Simulation summary

Formula; Space group; System; Functional; Remark; E − E(R3m) [meV atom⁻¹]
6H-SiC; P63mc; started as P63mc; PW91; doubtful: it includes the strain energy of another functional's geometry; -642.2